First-principles data

The band of the Si-O stretch of OH bonded to Hf and Si (one mode per cell) at the reacting site after the step O-HfCl3* + O → O-HfOCl2* + Cl (earlier: HfCl4 binds at O-H and loses Cl as HCl) on α-cristobalite SiO2(101) surface with 4.9 single silanol groups per nm² (cell covering 1.6 square nanometres) was studied in rev-vdW-DF2 (remark: not checked against measurements; the product may have lower forms), where its IIR per cell (E ⊥ surface) equals 47 km/mol.
Within PBEsol, the band of the twist of GeH2 bonded to two Ge (one mode per cell) at the reacting site after the step Ge2H6(g) → Ge2H5* + H* (at the two atoms of one dimer (bare Si and bare Ge)) on bare Si(001)-2×1 (cell covering 2.4 square nanometres) (remark: not checked against measurements; the product may have lower forms) is found to have an IIR per cell (E ⊥ surface) of 0.6 km/mol.
Within r2SCAN+rVV10, the band of the up-and-down vibration of H bonded to three Mo (mixed with the in-plane vibration of H bonded to three Mo; one mode per cell) at the reacting site before the step SiH3* → SiH2* + H* (earlier: SiH4 dissociates at its bond to H) on Mo(110) with no preadsorbed species (cell covering 1.1 square nanometres) (remark: not checked against measurements) is found to have an IIR per cell (E ⊥ surface) of 0.2 km/mol.
Within PBEsol, the band of the bend of OH bonded to three Al (the higher in wavenumber of 2 such; one mode per cell) at the reacting site after the step O-SiMe3* + Al2Me6 → O-Al2Me5* + SiMe4 (earlier: SiMe3(NMe2) binds at O-H and loses NMe2 as HNMe2) on hydroxylated α-Al2O3(0001), with 15.3 bridging OH per nm² (1.4 nm² cell) (remark: not checked against measurements; the product may have lower forms; rough, from few k-points) is found to have an infrared intensity per cell, sum of the two in-plane polarizations of 92 km/mol.
Within PBEsol, the band of the bend of GeH bonded to three Ge (2 modes per cell) beside the reacting site before the step SiH2Cl2(g) → SiHCl2* + H* (at two bonded surface atoms (bare Ge and bare Ge)) on H/Ge(110) (H-capped everywhere but the reacting site) (cell covering 1.4 square nanometres) (remark: not checked against measurements) is found to have an IIR per cell (E ⊥ surface) of 1.2 km/mol.
The band of the antisymmetric C-H stretch of CH3 bonded to Pt (6 modes per cell) at the reacting site after the step Pt(MeCp)Me3 → C9H15Pt* + H* (Pt(MeCp)Me3 dissociates at a C-H bond of the ring's methyl) on Ir(111), with a quarter layer of O in fcc hollows (2×2) (1.0 nm² cell) was studied in PBEsol (remark: not checked against measurements; the product may have lower forms), where its IIR per cell (E ⊥ surface) equals 32 km/mol.
The band of the Ga-O stretch of OH bonded to Ga (mixed with the torsion of OH bonded to Ga; 10 modes per cell) on GaN(0001) surface with 75% of the surface Ga sites terminated by OH and 25% by H2O (cell covering 1.0 square nanometres) was studied in rev-vdW-DF2 (remark: not checked against measurements; the slab has an unscreened polarization field), where its IIR per cell (E ⊥ surface) equals 130 km/mol.
Within PBEsol, the band of the wag of NH2 bonded to Hf (mixed with the bend of NH bonded to Hf and Si; one mode per cell) at the reacting site after the step N-H* + N-Hf(NH2)3* → (N)2Hf(NH2)2* + NH3 (earlier: HfCl4 binds at N-H and loses Cl as HCl, then NH3 replaces the grafted group's Cl with NH2, releasing HCl (three times)) on (0001)-oriented β-Si3N4 with 6.0 NH2 and 6.0 NH surface species per nm² (cell covering 1.5 square nanometres) (remark: not checked against measurements; the product may have lower forms; less sure, as it couples to atoms that were held; rough, from few k-points) is found to have an infrared intensity per cell, sum of the two in-plane polarizations of 23 km/mol.
Within PBEsol, the band of the bend of OH bonded to two Hf (the 3rd highest in wavenumber of 7 such; 2 modes per cell) at the reacting site before the step O-H* + O-Hf(OH)3* → (O)2Hf(OH)2* + H2O (earlier: HfCl4 binds at O-H and loses Cl as HCl, then H2O replaces the grafted group's Cl with OH, releasing HCl (three times)) on hydroxylated monoclinic HfO2(-111) slab carrying 2.3 bridging and 2.3 terminal OH groups per square nanometer (cell covering 1.3 square nanometres) (remark: not checked against measurements) is found to have an IIR per cell (E ⊥ surface) of 73 km/mol.
Within rev-vdW-DF2, the band of the Zn-C stretch of CH2 bonded to C and Zn (one mode per cell) at the reacting site after the step ZnEt2 → ZnEt* + Et* on Ru(0001) with no preadsorbed species (cell covering 1.0 square nanometres) (remark: not checked against measurements; the product may have lower forms) is found to have an IIR per cell (E ⊥ surface) of 3.8 km/mol.
Within r2SCAN+rVV10, the band of the Al-O stretch of O bonded to Al, Ga and Zn (mixed with the skeletal bend at Ga bonded to five O; one mode per cell) at the reacting site before the step O-AlMe(OiPr)* + H2O → O-Al(OH)(OiPr)* + CH4 (earlier: AlMe2(OiPr) monomer binds at O-H and loses Me as CH4) on amorphous InGaZnO4 with a surface OH density of 6.9 nm⁻² (cell covering 1.2 square nanometres) (remark: not checked against measurements; one small patch, and a learned potential made the glass) is found to have an IIR per cell (E ⊥ surface) of 81 km/mol.